Computed values

Crystal & Symmetry & System & Theory & Remark & Result \\
\hline
coherently strained Si$_{0.5}$Ge$_{0.5}$ on (001) silicon & - & Ge atom (bonded to 3 Si at 2.41 to 2.65 Å and 1 Ge at 2.45 Å; 2.1 Å from the defect's centre; 0.9 Å into the Si0.5Ge0.5 from the interface) at a Ge vacancy (charge -2; 2.1 Å into the Si0.5Ge0.5 from the interface) in a stack & HSE06 ΔSCF & atoms' shifts narrowly missed their lab check; one small model of the interface & core-level Ge 2p binding-energy shift (relative to the mean line inside the Si0.5Ge0.5 without the defect) -0.86 eV \\
Ge(001) with an overlayer of Al$_2$O$_3$ & - & Ge atom (bonded to 1 N at 1.92 Å and 3 Ge at 2.49 to 2.57 Å; bonded to the added N; 1.8 Å into the Ge from the interface) at a Ge dangling bond (backed by three Ge) with N in place of the Ge (charge -2; 1.2 Å into the Ge from the interface) in a stack & r2SCAN ΔSCF on HSE06 geometries & atoms' shifts narrowly missed their lab check; one small model of the interface & core-level Ge 2p binding-energy shift (relative to the mean line inside the Ge without the defect) -0.43 eV \\
HfO2/SiO2 on Si0.75Ge0.25(001) strained to Si & - & Ge atom (bonded to 3 Si at 2.38 to 2.48 Å; 2.2 Å from the defect's centre; 3.2 Å into the Si0.75Ge0.25 from the Si0.75Ge0.25/SiO2 interface at the channel's upper face) at a Si vacancy (charge -1; spin moment 1 μB; 1.7 Å into the Si0.75Ge0.25 from the Si0.75Ge0.25/SiO2 interface at the channel's upper face) in a stack & HSE06 ΔSCF & atoms' shifts narrowly missed their lab check; one small model of the interface; the alloy is an ordered stand-in; the mean of any spin-split line; atoms move off their sites & core-level Ge 2p binding-energy shift (relative to the same atom without the defect) -1.02 eV \\
cubic Y2O3 & Ia-3 & F on O's site next to Ge on Y's site, charge 0, on the Y site with 6 O at 2.28 Å, atom: Ge with 3 O at 1.95 to 2.04 Å, part of the defect & HSE06 ΔSCF on r2SCAN geometries & such values missed their lab check & core-level Ge 2p binding-energy shift (relative to Ge on Y's site at charge +1) -1.49 eV \\
Ge(001) with an overlayer of GeO$_2$ & - & Ge atom (bonded to 3 O at 1.75 to 1.77 Å and 1 Ge at 2.51 Å; 1.4 Å from the defect's centre; 2.9 Å into the amorphous GeO2 from the interface) at an O vacancy (charge 0; 1.5 Å into the amorphous GeO2 from the interface) in a stack & HSE06 ΔSCF & atoms' shifts narrowly missed their lab check; one small model of the interface & core-level Ge 2p binding-energy shift (relative to the same atom without the defect) -0.66 eV \\
diamond (C) & - & Ge$_\text{C}$–Al$_\text{C}$, charge +1, atom: Ge with 3 C at 1.82 Å and 1 Al at 2.25 Å, part of the defect & PBEsol ΔSCF on r2SCAN geometries & such values missed their lab check; one k-point can split like atoms by about 0.3 eV & core-level Ge 2p binding-energy shift (relative to Ge on C's site at charge 0) 1.11 eV \\
α-Al2O3 & R-3c & Ge on Al's site next to Ge on Al's site, charge 0, atom: Ge with 6 O at 1.90 to 1.91 Å, part of the defect & r2SCAN ΔSCF & such values missed their lab check & core-level Ge 2p binding-energy shift (relative to Ge on Al's site at charge +1) -0.72 eV; initial-state part of the Ge 2p shift (relative to Ge on Al's site at charge +1) -0.68 eV; final-state (screening) part of the Ge 2p shift (relative to Ge on Al's site at charge +1) -0.04 eV \\
Ge(001) with an overlayer of HfO$_2$ & - & Ge atom (bonded to 3 Ge at 2.50 to 2.54 Å; 0.0 Å from the defect's centre; 0.2 Å into the Ge from the interface) at a Ge dangling bond (backed by three Ge) (charge -1; 0.2 Å into the Ge from the interface) in a stack & HSE06 ΔSCF & atoms' shifts narrowly missed their lab check; one small model of the interface; includes a wider rearrangement of the stack & core-level Ge 2p binding-energy shift (relative to the same atom without the defect) -0.84 eV \\
bixbyite In$_2$O$_3$ & - & Mg$_\text{In}$–Ge$_\text{In}$, charge 0, on the In site with 6 O at 2.18 Å and the In site with 6 O at 2.13 to 2.23 Å, atom: Ge with 6 O at 1.91 to 2.00 Å, part of the defect & PBEsol ΔSCF on r2SCAN geometries & such values missed their lab check & core-level Ge 2p binding-energy shift (relative to Ge on In's site at charge +1) -0.44 eV \\
α-quartz GeO$_2$ & P3$_1$21 & V$_\text{Ge}$–F$_\text{O}$, charge -3, atom: Ge with 1 F at 1.72 Å and 3 O at 1.74 to 1.75 Å, 1.7 Å from the defect & r2SCAN ΔSCF & such values missed their lab check; an unsure alignment & core-level Ge 2p binding-energy shift (relative to the perfect crystal) -0.87 eV; initial-state part of the Ge 2p shift (relative to the perfect crystal) -1.04 eV \\
m-ZrO$_2$ & - & Ge$_\text{Zr}$–Cl$_\text{O}$, charge -1, on the O site with 3 Zr at 2.05 to 2.16 Å, atom: Ge with 4 O at 1.92 to 2.32 Å and 1 Cl at 2.49 Å, part of the defect & HSE06 ΔSCF on r2SCAN geometries & such values missed their lab check & core-level Ge 2p binding-energy shift (relative to Ge on Zr's site at charge 0) -1.87 eV \\